Simulation summary

Calculations on BaAg2GeTe3S (space group P1) with r²SCAN with spin–orbit coupling (remark: The undoped crystal's own electrons and holes change the coefficient by 10 μV/K or more up to 10¹⁹ per cm³ at 600 K and up to 10¹⁹ at 900 K, and the second set's often at heavier doping and lower temperature too. Those values, of which some even have their sign reversed, hang on the gap, and on giving electrons and holes the same relaxation time. r2SCAN usually makes a gap too narrow. HSE06 gives these bands a gap of 0.65 eV) yield a thermopower S (undoped, T = 300 K) of -40 uV/K, a thermopower S (undoped, T = 600 K) of -25 uV/K and a thermopower S (undoped, T = 900 K) of -23 uV/K.